r²SCAN+rVV10 predicts that the reaction SiMe3(NMe2) → C5H14NSi* + H* (by C-H scission, on the surface's metal atoms; SiMe3(NMe2) = (dimethylamino)trimethylsilane) on bare cubic TaN(100), distorted (1.54 nm² of surface per supercell) (remark: a structure isn't fully relaxed; the ideal slab's distortion is peculiar to this cell) has a Bader net atomic charge of the reacting Ta at the saddle point of 1.82 e, a Bader net atomic charge of the reacting C at the saddle point of -1.07 e and a Bader net atomic charge of the reacting H at the saddle point of -0.12 e.